DFT results

| Crystal | Symmetry | Functional | Result |
|---|---|---|---|
| Cd3Ag | Pm-3m | r2SCAN | spin polarisation of the current, negative for the minority spin 0.00 %; lowest plasma frequency of any direction 9.03 eV; highest plasma frequency of any direction 9.03 eV; resistivity times mean free path 9.0 10⁻¹⁶ Ω m²; resistivity times mean free path, along the best axis 9.0 10⁻¹⁶ Ω m²; resistivity times mean free path, along the worst axis 9.0 10⁻¹⁶ Ω m² |
| CuYSi2 | Cmcm | r2SCAN+rVV10 | spin polarisation of the current, negative for the minority spin 0.00 %; root-mean-square Fermi velocity 6.58 10⁵ m/s; lowest plasma frequency of any direction 3.46 eV; resistivity times mean free path 24.7 10⁻¹⁶ Ω m²; resistivity times mean free path, along the best axis 22.6 10⁻¹⁶ Ω m²; resistivity times mean free path, along the worst axis 27.1 10⁻¹⁶ Ω m² |
| PtTe | R-3m | r2SCAN+D4 | spin polarisation of the current, negative for the minority spin 0.00 %; root-mean-square Fermi velocity 6.49 10⁵ m/s; plasma frequency along a 5.35 eV; plasma frequency along b 5.35 eV; plasma frequency along c 2.94 eV; lowest plasma frequency of any direction 2.94 eV |
| Au4Sb3 | R-3m | r2SCAN | spin polarisation of the current, negative for the minority spin 0.00 %; lowest plasma frequency of any direction 7.43 eV; highest plasma frequency of any direction 8.33 eV; resistivity times mean free path 8.9 10⁻¹⁶ Ω m²; resistivity times mean free path, along the best axis 8.3 10⁻¹⁶ Ω m²; resistivity times mean free path, along the worst axis 10.3 10⁻¹⁶ Ω m² |
| ReWTa2 | P4/nmm | r2SCAN | spin polarisation of the current, negative for the minority spin 0.00 %; lowest plasma frequency of any direction 4.86 eV; highest plasma frequency of any direction 5.90 eV; resistivity times mean free path 14.0 10⁻¹⁶ Ω m²; resistivity times mean free path, along the best axis 12.4 10⁻¹⁶ Ω m²; resistivity times mean free path, along the worst axis 18.5 10⁻¹⁶ Ω m² |
| Ag3CdIn4 | Amm2 | r2SCAN+rVV10 | spin polarisation of the current, negative for the minority spin 0.00 %; root-mean-square Fermi velocity 11.13 10⁵ m/s; lowest plasma frequency of any direction 5.79 eV; resistivity times mean free path 12.0 10⁻¹⁶ Ω m²; resistivity times mean free path, along the best axis 10.2 10⁻¹⁶ Ω m²; resistivity times mean free path, along the worst axis 16.1 10⁻¹⁶ Ω m² |
| GaAl2C | P3m1 | r2SCAN | spin polarisation of the current, negative for the minority spin 0.00 %; lowest plasma frequency of any direction 2.85 eV; highest plasma frequency of any direction 6.34 eV; resistivity times mean free path 19.2 10⁻¹⁶ Ω m²; resistivity times mean free path, along the best axis 14.9 10⁻¹⁶ Ω m²; resistivity times mean free path, along the worst axis 46.2 10⁻¹⁶ Ω m² |
| NiNdGe2 | Cmcm | r2SCAN | spin polarisation of the current, negative for the minority spin 0.00 %; lowest plasma frequency of any direction 3.43 eV; highest plasma frequency of any direction 4.81 eV; resistivity times mean free path 15.8 10⁻¹⁶ Ω m²; resistivity times mean free path, along the best axis 13.5 10⁻¹⁶ Ω m²; resistivity times mean free path, along the worst axis 22.7 10⁻¹⁶ Ω m² |
| Al2GeAs | P-4m2 | r2SCAN | spin polarisation of the current, negative for the minority spin 0.00 %; lowest plasma frequency of any direction 1.50 eV; highest plasma frequency of any direction 5.09 eV; resistivity times mean free path 24.2 10⁻¹⁶ Ω m²; resistivity times mean free path, along the best axis 17.0 10⁻¹⁶ Ω m²; resistivity times mean free path, along the worst axis 149.6 10⁻¹⁶ Ω m² |
| TaHfBa2O6 | Fm-3m | r2SCAN | spin polarisation of the current, negative for the minority spin 0.00 %; lowest plasma frequency of any direction 3.59 eV; highest plasma frequency of any direction 3.59 eV; resistivity times mean free path 21.7 10⁻¹⁶ Ω m²; resistivity times mean free path, along the best axis 21.7 10⁻¹⁶ Ω m²; resistivity times mean free path, along the worst axis 21.7 10⁻¹⁶ Ω m² |
| CaCu2Ga8 | I4/mmm | r2SCAN | spin polarisation of the current, negative for the minority spin 0.00 %; lowest plasma frequency of any direction 4.17 eV; highest plasma frequency of any direction 6.30 eV; resistivity times mean free path 15.2 10⁻¹⁶ Ω m²; resistivity times mean free path, along the best axis 12.7 10⁻¹⁶ Ω m²; resistivity times mean free path, along the worst axis 24.5 10⁻¹⁶ Ω m² |
| Sn2In3Cd | P4/mmm | r2SCAN | spin polarisation of the current, negative for the minority spin 0.00 %; lowest plasma frequency of any direction 7.52 eV; highest plasma frequency of any direction 8.64 eV; resistivity times mean free path 9.6 10⁻¹⁶ Ω m²; resistivity times mean free path, along the best axis 8.9 10⁻¹⁶ Ω m²; resistivity times mean free path, along the worst axis 11.6 10⁻¹⁶ Ω m² |